First-principles data

- Fe [P6/mmm, #191], (11-20) slab, 3.8 Å thick film: SevenNet-l3i5 (machine-learned potential) γ_surf 1.27 J m⁻²; vs experimental value: Fe (Im-3m): mean surface energy = 2.1 J/m² (generally measured just below the melting point)
- Bi2Sb2Te3 [R-3m], (11-20) surface, 6.6 Å film: rSCAN (remark: doubtful: it includes the strain energy of another functional's geometry) γ_surf 0.36 J m⁻²
- Ag2CuIn4 [C2/m, #12], (110) slab, 4.1 Å thick film: PBEsol γ_surf 0.84 J m⁻²
- Pd2Au2Cu [C2/m], (110) surface, 14.1 Å film: HSE06 (remark: doubtful: it includes the strain energy of another functional's geometry) γ_surf 1.37 J m⁻²
- SrAl2Te4 [P4/nbm], (101) surface, 7.7 Å film: BLYP (remark: doubtful: it includes the strain energy of another functional's geometry) γ_surf 0.28 J m⁻²
- Heusler TiPd2Sn, (110) slab, 4.5 Å thick film: TM (remark: doubtful: it includes the strain energy of another functional's geometry) γ_surf 1.63 J m⁻²
- ScNbB3 [Cmcm, #63], (001) slab, 10.9 Å thick film: HSE06 (remark: doubtful: it includes the strain energy of another functional's geometry) γ_surf 3.50 J m⁻²
- Ta5Rh4Pt [P4/mmm], (110) surface, 4.0 Å film: LDA (remark: doubtful: it includes the strain energy of another functional's geometry) γ_surf 3.15 J m⁻²
- CaIn2 [P6_3/mmc, #194], (11-20) slab, 9.7 Å thick film: PET-MAD-S 1.6 (machine-learned potential) γ_surf 0.83 J m⁻²
- ScSnO2 [R-3m, #166], (11-20) slab, 8.0 Å thick film: r²SCAN γ_surf 1.11 J m⁻²
- Ti4GeC2Bi [P-6m2, #187], (11-20) slab, 7.9 Å thick film: HSE06 (remark: doubtful: it includes the strain energy of another functional's geometry) γ_surf 1.79 J m⁻²
- RbSbF3Br [P-1], (010) surface, 13.6 Å film: HISS (remark: doubtful: it includes the strain energy of another functional's geometry) γ_surf 0.11 J m⁻²
- RhPd8 [I4/mmm, #139], (100) slab, 8.2 Å thick film: PBEsol γ_surf 2.05 J m⁻²
- LiAuC2 [P-6m2, #187], (11-20) slab, 5.6 Å thick film: PBEsol γ_surf 0.29 J m⁻²
- Sn2BiSbSe5 [Cm, #8], (010) slab, 11.7 Å thick film: SevenNet-0 (machine-learned potential) γ_surf 0.04 J m⁻²
- Ru2RhAl3 [P-3m1, #164], (10-10) slab, 7.3 Å thick film: HSE06 (remark: doubtful: it includes the strain energy of another functional's geometry) γ_surf 2.93 J m⁻²
- SrPd5Bi2 [Immm, #71], (001) slab, 17.2 Å thick film: PBEsol γ_surf 1.03 J m⁻²
- CrPt3 [P63/mmc], (0001) surface, 11.2 Å film: r2SCAN+rVV10 γ_surf 2.13 J m⁻²
- V2AuS4 [Imm2, #44], (110) slab, 9.2 Å thick film: rMS-RPBEl (remark: doubtful: it includes the strain energy of another functional's geometry) γ_surf 0.78 J m⁻²
- Pd8Si2S [C2/m, #12], (110) slab, 3.8 Å thick film: PBEsol γ_surf 1.57 J m⁻²
- Rb2RuCl5Br [I4mm, #107], (100) slab, 3.5 Å thick film: SevenNet-0 (machine-learned potential) γ_surf 0.10 J m⁻²
- UOSe [P4/nmm], (100) surface, 5.7 Å film: r²SCAN (remark: doubtful: it includes the strain energy of another functional's geometry) γ_surf 0.83 J m⁻²
- xenotime-type ScAsO4, (110) slab, 9.5 Å thick film: LDA γ_surf 1.08 J m⁻²
- IrCo4Ni3 [P3m1, #156], (11-20) slab, 3.8 Å thick film: PBEsol γ_surf 2.79 J m⁻²
- CaCuIn [P-62m, #189], (10-10) slab, 6.4 Å thick film: PBEsol γ_surf 0.97 J m⁻²
- Pt2AgZn2 [P4/mbm, #127], (100) slab, 11.0 Å thick film: rev-vdW-DF2 (remark: doubtful: it includes the strain energy of another functional's geometry) γ_surf 1.71 J m⁻²
- Ni2AlP [P2_1/c, #14], (010) slab, 13.6 Å thick film: LDA (remark: doubtful: it includes the strain energy of another functional's geometry) γ_surf 1.86 J m⁻²
- La2AuZnSi2 [P-6m2, #187], (11-20) slab, 6.4 Å thick film: PBEsol γ_surf 1.35 J m⁻²
- ScBN2 [P3m1, #156], (11-20) slab, 6.1 Å thick film: MACE-MPA-0 (machine-learned potential) γ_surf -0.51 J m⁻²
- Li3NbO4 [I4/mmm, #139], (100) slab, 10.2 Å thick film: PBEsol γ_surf 0.60 J m⁻²
- SnTe2 [P-3m1], (0001) surface, 11.3 Å film: PBEsol γ_surf 0.19 J m⁻²
- HfZr3Nb [P-1, #2], (010) slab, 21.0 Å thick film: HSE06 (remark: doubtful: it includes the strain energy of another functional's geometry) γ_surf 1.75 J m⁻²